Computed values

optB88-vdW//rev-vdW-DF2 run on CHCHC(C)O(ads) → CCHC(C)O(ads) + H(ads) on the Ru(101̄5) surface (remark: the same calculation in rev-vdW-DF2 missed its lab check) finished: activation barrier from the adsorbed reactant = 0.34 eV
optB88-vdW//rev-vdW-DF2 run on the reaction CCO* → CO* + C* on Mo(111) (remark: the same calculation in rev-vdW-DF2 missed its lab check) finished: activation barrier from the adsorbed reactant = 0.69 eV